Simulation summary

| formula | space group | system | theory | remark | result |
|---|---|---|---|---|---|
| trigonal lanthanum yttrium aluminum oxide La3YAl2O9 | P3m1 | - | MACE-MPA-0 (machine-learned potential) | without LO-TO splitting | top optical phonon 706 cm-1 |
| monoclinic Nb2TaSiGe5 | C2 | under biaxial strain of +2.4% in the (001) plane | HSE06 | - | density of states within about 0.2 eV of the Fermi level 0.316 states/eV per atom; energy relative to the unstrained cell 19.74 meV/atom; mean in-plane stress, positive in tension 7.966 GPa |
| Ag4Au5Mn | P2/m | - | r2SCAN | not the ground state | net moment 0.44 μB/atom |
| rhombohedral intermetallic AgNi3Cu3Al | R3m | - | MACE-MPA-0 (machine-learned potential) | - | lowest optical phonon at the zone centre (negative if imaginary) 80.86 cm⁻¹ |
| rhombohedral intermetallic Co2NiPt2 | R3m | lattice fixed to that of Co2NiAl2 | HSE12 | - | calculated band gap 0.00 eV |
| B6NAs5 | Pmm2 | - | PET-OMat-S (machine-learned potential) | without LO-TO splitting | top optical phonon 873 cm-1 |
| hexagonal Ti4C2PSe | P-6m2 | - | HSE06 | - | density of states within about 0.2 eV of the Fermi level 0.286 states/eV per atom; shear modulus (Hill average) 145.8 GPa; Young's modulus (Hill average) 350.3 GPa; elastic constant C11 355.1 GPa; elastic constant C12 97.60 GPa; elastic constant C13 115.8 GPa |
| C19Cr2Fe3O19Sb2 | P-1 | - | LDA | doubtful | hole mass (harmonic mean over directions) 3.972 m_e |